## amorphous indium gallium zinc oxide with an atomic ratio of In:Ga:Zn = 1:2:1, O atom (bonded to 3 In and 1 Ga; to 2 In and 1 Ga without the defect; 2.74 Å from the defect) at an O vacancy holding one H (charge -1; as H on metal; the missing O was bonded to 2 In and 1 Ga; nearest metals Ga at 1.6 Å, In at 1.9 Å, In at 2.3 Å, In at 3.2 Å and Zn at 3.3 Å)
HSE06 on r2SCAN geometries results
remark: such values missed their lab check; a learned potential made the glass; metals trap two of the electrons, and in HSE06 such forms are almost never as stable as charge +1
¹⁷O NMR quadrupolar coupling parameter C_Q: 2.55 MHz

## aqueous cleavage of the Si-H bond of Si(SiH3)(NH2)(OH)-H (a cluster model of silicon with nitrogen) by water, 3 further explicit waters, in pure water, associative path
ωB97M-V/C-PCM//B3LYP-D4 results
remark: this method missed its lab check; the change with temperature is unreliable; probably overstates the barrier, as another protonated group would leave first
log10 of the per-bond transition state theory rate in s⁻¹ at 80 °C in pure H2O: -1.0
log10 of the per-bond transition state theory rate in s⁻¹ at 160 °C in pure H2O: 0.0

## threefold-coordinated Si atom bonded to two N and one O, close to the Si4O5N2/Si(001) interface, 4.1 Å into the amorphous Si4O5N2 from interface 1, total charge 0, reaction: Si-H + HF → Si-F + H2
RPBE results
remark: one path at one site in one model; an end point may not be fully relaxed; more than one step, with one saddle converged; the products have a lower arrangement; not checked against measurements
reverse activation energy: 1.67 eV

## bare anatase TiO2(101), surface O atom (bonded to 2 Ti, and to Mo of the adsorbate; 0.1 Å above the adsorbate-free surface's top heavy atom) beside the adsorbed product of the step MoO2Cl* → MoO2* + Cl* (earlier: MoO2Cl2 dissociates at its bond to Cl), coverage 0.86 per nm²
r2SCAN ΔSCF on r2SCAN+rVV10 geometries results
remark: its lab check passed, but had no case like this; the product may have lower forms
O 1s binding energy (referenced to the vacuum level of the adsorbate-free surface, calibrated to one measured line): 536.29 eV
O 1s core-level shift with respect to the substrate line: 0.71 eV
initial-state term of ΔE_B(O 1s) relative to the substrate line: 0.45 eV
core-hole screening contribution to the O 1s BE shift relative to the substrate signal: 0.26 eV

## SiH2Br2 adsorbed on hydroxylated α-Al2O3(0001), with 15.3 bridging OH per nm², coverage 0.73 per nm², intact
HSE06-D3//r2SCAN+rVV10 results
remark: not checked against measurements
adsorption energy, defined as E(adsorbate/surface) − E(surface) − E(free adsorbate): -0.90 eV

## the aqueous cleavage of the Si-N bond of Si(CH3)(NH2)2-NHSiH3 (a cluster model of SiCN) by HF with H3O⁺, 3 further explicit waters, etchant at 1 mol/L, its parts already together, associative path
ωB97M-V/C-PCM//B3LYP-D4 results
remark: this method missed its lab check; probably overstates the barrier, as another protonated group would leave first; another path, with a much lower barrier, may be taken instead; ωB97M-V's Si-N barriers are far below those from measured etch rates
effective activation Gibbs energy at 25 °C (maximum rise above the lowest preceding minimum, reactants included): 55.5 kJ/mol
log10(k_Eyring/s⁻¹) per bond at 25 °C with 1 mol/L pre-associated etchant: 3.1

## F_Si in NiSi2(111) (Si termination, depth 3.0 Å), F relaxes off the site
RPBE on rescaled rev-vdW-DF2 geometries results
remark: the same calculation in rev-vdW-DF2 missed its lab check on pure metals
E_f(F_Si) vs. HF(g) − 0.5 H2(g) and solid Si: 1.68 eV
impurity segregation energy, E(this site) − E(same site type 4.6 Å deep): -0.32 eV

## wurtzite AlN with Be on 4.17% of the cation sites and Si on 4.17% of the cation sites, stress-free, one quasi-random Al44Be2Si2N48 cell
r2SCAN+rVV10 results
remark: not checked against measurements
unit-cell edge length a: 3.087 Å
c-axis length: 4.948 Å

## the reaction CH3NCH* → CH3N* + CH* on Si-terminated C49-TiSi2(021) (axes a < c < b)
rev-vdW-DF2 results
remark: not checked against measurements
energy of reaction with all species adsorbed separately: -1.06 eV

## amorphous indium zinc oxide with an atomic In:Zn ratio of 2:1, O atom (bonded to 4 In at 2.17 to 2.23 Å), defect-free, quenched sample 1
LAK on r2SCAN geometries results
remark: such values missed their lab check; a learned potential made the glass
¹⁷O NMR quadrupolar coupling parameter C_Q: -1.80 MHz

## Ir(111), with a quarter layer of O in fcc hollows (2×2), surface Ir atom (bonded to 9 Ir, and to O of the adsorbate; 1.2 Å below the adsorbate-free surface's top heavy atom) beside intact adsorbed SiMe3(OMe), coverage 0.98 per nm²
r2SCAN ΔSCF on r2SCAN+rVV10 geometries results
remark: its lab check passed, but had no case like this; a bond of the surface opens
Ir 4f7/2 core-level binding energy relative to E_F (calibrated against one experimental peak): 60.67 eV
Ir 4f7/2 core-level shift with respect to the substrate line: -0.14 eV
initial-state term of ΔE_B(Ir 4f7/2) relative to the substrate line: -0.12 eV
core-hole screening contribution to the Ir 4f7/2 BE shift relative to the substrate signal: -0.02 eV

## CH3CCHCCH2 adsorbed on Al-terminated θ-CuAl2(001)
rev-vdW-DF2 results
shortest adsorbate-to-substrate C–Al bond distance: 1.98 Å
d_max(C-C) within the adsorbate: 1.53 Å

## amorphous SiOCN (hydrogen content 11 at.%, cell composition Si40O40N18C10H14), one HCl molecule, at one cell's bottleneck, in a ring of 10 Si, 3 C, 2 N and 5 O atoms, centred 2.26 Å from the nearest atom of the undisturbed glass, closest contact H to O 1.34 Å
r2SCAN+rVV10 results
remark: not checked against measurements; the glass is a bond-switching model; for the intact gas, which may also react with the glass
E_a for permeation (highest transition state on the easiest route through the glass vs. the free gas): 1.12 eV
overall diffusion barrier along the optimal minimum-energy path (MEP) through the glass, referenced to the lowest-energy site: 1.68 eV
ZPVE contribution to the permeation energy barrier: 0.06 eV

## silicon carbide (F-43m), C-site P at the (111) ISF, charge +1
r2SCAN (VASP) results
net atomic charge of P from Bader analysis, site nearest the fault plane: -2.1 e
minimum P–Si separation for the site nearest the fault plane: 2.144 Å
off-center displacement of P at the site closest to the fault plane: 0.01 Å
phosphorus Bader net charge away from the fault (bulk-like site): -2.0 e
distance from P to its nearest Si neighbor in the bulk-like region far from the fault: 2.141 Å
distance of the P atom from its ideal site in the bulk-like region far from the fault: 0.01 Å

## Si(100)-(2×1), with one Cl on each dimer atom, etch step (*Si)SiCl3 + Cl(g) → *Si• + SiCl4(g) (Cl• breaking the last Si-Si back bond; once the site has reacted with 2 Cl2; Ge in place of one of the site's Si neighbours), 1.18 nm² cell
RPBE//r2SCAN+rVV10 results
remark: r2SCAN+rVV10 missed its lab check on barriers; a lower path may exist; includes the strain of a crowded layer; semilocal DFT tends to lower or remove radicals' barriers
activation energy E_a, referenced to the adsorbed state: 0.48 eV
reverse activation energy from the adsorbed products: 6.08 eV

## Li-site Nb at the (11-20) 180° domain boundary in R3c LiNbO3, the Y wall, charge +4, defect at (0.25, 0.25, 0.25) of the non-polar parent's rhombohedral cell, one defect per 82 Å² of wall
LDA on r2SCAN+rVV10 geometries results
remark: not checked against measurements; uncorrected for its images' field, which can attract the wall
absolute energy difference between the two domains: 0.005 eV

## amorphous In-Ga-Zn oxide (In:Ga:Zn = 2:1:2), O atom (bonded to 1 Ga and 3 Zn; 2.46 Å from the defect) at interstitial H (charge -1; as a hydroxyl; nearest metals Ga at 2.4 Å, Zn at 2.4 Å, Zn at 2.6 Å, Zn at 2.7 Å and Zn at 2.9 Å)
HSE06 on r2SCAN geometries results
remark: such values missed their lab check; a learned potential made the glass; metals trap two of the electrons, and in HSE06 such forms are almost never as stable as charge +1; includes a lasting rearrangement of the glass
¹⁷O NMR quadrupolar coupling parameter C_Q: 2.05 MHz

## t-HfO2 (100) slab in vacuum (P42/nmc, 8 cation layers), indexed on a 3.6 × 3.6 × 5.2 Å cell, with 3 × (O replaced by 2 F) on each face per 37 Å² cell
r2SCAN+rVV10 results
remark: not checked against measurements; it may have no barrier to the lower form; only metastable
effective coordination number (ECoN) of cation layer 7 from the higher-vacuum-level surface: 6.9
effective coordination number (ECoN) of cation layer 8 from the higher-vacuum-level surface: 5.8

## clean Ru(0001) surface, reaction Hf(OiPr)4 → C12H27HfO4* + H* (by C-H scission; Hf(OiPr)4 = tetraisopropoxohafnium) at a full inhibitor layer of butanethiol (bound by BuSH → C4H9S* + ½ H2; 5.7 per nm²), 1.57 nm² cell, gas at 10 Pa
transition-state theory on rev-vdW-DF2//r2SCAN+rVV10 results
remark: not checked against measurements; from a constrained structure, not a true saddle; the inhibitors move aside, over an unknown barrier; with estimated vibrations
Arrhenius E_a of the reaction from the adsorbed state at 250 °C: 3.83 eV
log k (base 10, k in s⁻¹) for the surface reaction from the adsorbed state at 250 °C: -25.5
log10 of the reactive sticking probability at 250 °C: -39.5

## Ge(100) (2×1) surface with two H per dimer, one on each dimer atom, reaction Ge-H* + MoO2Cl2 → Ge-MoO2Cl* + HCl (ligand exchange on a hydrogen-ended surface), 1.28 nm² cell
HSE06-D3(BJ)//r2SCAN+rVV10 with a ωB97M-V cluster correction results
remark: not checked against measurements
adsorption energy of the reactant before it reacts (negative values mean binding): -0.64 eV
energy change on going from the separated reactants to the separated products: 0.19 eV
reaction energy to the adsorbed product state, referenced to the separated reactants, before desorption: -0.07 eV
ΔE_des of the gaseous product: 0.26 eV

## cubic diamond (carbon), substitutional copper, neutral, 3 unpaired electrons
HSE06 results
remark: from a small supercell, whose images affect the defect strongly
on-site IFC of Cu (isotropic): 31.5 eV/Å²

## gas-phase dissociative electron attachment e⁻ + InMe2(dmae) → InMe(dmae)⁻ + CH3, dmae: 2-dimethylaminoethoxo
B2GP-PLYP-D3(BJ)//ωB97X-D3(BJ) results
remark: not checked against measurements
thermochemical threshold at 0 K: 1.43 eV

## reaction Rh(acac)(cod)* → Rh(CH3C(O)CHC(CH2)O)(cod)* + H* on Rh(111) precovered with 2.5 CH3 per nm², 1.57 nm² cell, acac: acetylacetonate, cod: 1,5-cyclooctadiene
RPBE//rev-vdW-DF2 results
remark: the layer rearranges into a higher form than its reference, and a lower one may exist; the search may have missed a lower arrangement of the layer; the reactant is unbound in this method, so this means little
activation energy from the adsorbed reactant: 0.61 eV

## AlMe3 adsorbed on bare NiSi(010), in the setting Pnma, whose b is the shortest axis, coverage 0.89 per nm², intact
rev-vdW-DF2 results
remark: may include a relaxation of the slab itself; the thin slab distorts; the surface is metastable, as it has a lower form; at best metastable, as a reacted form is lower in r2SCAN+rVV10
shortest Al(adsorbate)-Ni(surface) bond length: 2.42 Å

## La/Nb-codoped HfO2 in the antipolar Pbca phase, 6.25 cation% La and 6.25 cation% Nb, stress-free, one quasi-random Hf28La2Nb2O64 cell
LDA results
remark: not checked against measurements
calculated band-gap energy (counting any defect levels): 3.04 eV

## aqueous [VO3(OH)]²⁻, tetrahedral, singlet
ωB97M-V/SMD//B3LYP-D4 with no outer waters results
ε_HOMO: -9.115 eV
E_LUMO (possibly a diffuse state): 1.002 eV
solvation energy ΔE_solv in implicit solvent: -984.2 kJ/mol
molecular dipole moment referenced to the center of mass: 4.51 D

## ScBr3/ScSi(010) (Sc/Si-terminated, axis convention c < a < b)
rev-vdW-DF2 results
remark: the program warned about an electronic state
change in zero-point energy upon adsorption: 0.02 eV
total net Bader charge summed over the adsorbate atoms: -0.72 e
adsorption-induced work function shift Δφ for a surface area of 1.16 nm² per adsorbate: 0.63 eV
highest harmonic wavenumber of the adsorbate: 279 cm^-1

## Cu2O(100) with 5.6 bridging OH/nm² (model of native copper oxide), inhibitor layer of acetic acid (bound by AcOH + OH* → C2H3O2* + H2O), 1.43 nm² cell
optB88-vdW//r2SCAN+rVV10 results
remark: r2SCAN+rVV10 missed its lab check on layers' densities and losses
ΔE per molecule added, θ = 0 → 0.7 nm⁻²: -0.24 eV
ΔE per molecule added, θ = 0.7 → 1.4 nm⁻²: -0.04 eV
ΔE per molecule added, θ = 1.4 → 2.1 nm⁻²: -0.51 eV
ΔE per molecule added, θ = 2.1 → 2.8 nm⁻²: -0.14 eV
ΔE per molecule added, θ = 2.8 → 3.5 nm⁻²: -0.36 eV
ΔE per molecule added, θ = 3.5 → 4.2 nm⁻²: -0.35 eV

## Al2O3/Si(001) interface, O atom (bonded to 1 Si at 1.63 Å and 1 Al at 1.73 Å with an angle of 161°; 3.3 Å from the defect's centre; 1.2 Å into the amorphous Al2O3 from the interface) at a Si dangling bond (backed by three Si) (charge -1; 0.2 Å into the Si from the interface) in a stack
HSE06 results
remark: one small model of the interface
IAO atomic charge of oxygen in the electronic ground state: -0.91 e

## lead-doped Hf0.5Zr0.5O2, antipolar orthorhombic phase (Pbca), 9.38% of cation sites doped, 4.69% of oxygen sites vacant as compensation, stress-free, one quasi-random Zr15Hf14Pb3O61 cell
r2SCAN+rVV10 results
V per cation: 33.88 Å^3

## gas-phase reaction W(NEt2)6 → W(NEt2)5 + NEt2
a collision-limit estimate on ωB97M-V//PBE0-D3(BJ) results
remark: not checked against measurements
upper bound on log10(k∞/s⁻¹) at 200 °C: 5.8
upper bound on log10(k∞/s⁻¹) at 300 °C: 8.7
upper bound on log10(k∞/s⁻¹) at 400 °C: 10.7

## wurtzite-type AlN with ytterbium substituted on 8.33% of the cation sites, stress-free, one quasi-random Al44Yb4N48 cell
HSE06 results
remark: not checked against measurements
unit-cell edge length a: 3.162 Å
c-axis length: 5.008 Å